{"compound": "Cu4Cd2Sn2Te7S", "space_group": "Cm, monoclinic", "method": "PBEsol", "E_mix (ref. Cu2CdSnTe4 and Cu2CdSnS4, both I-42m) [meV/atom]": 13.31}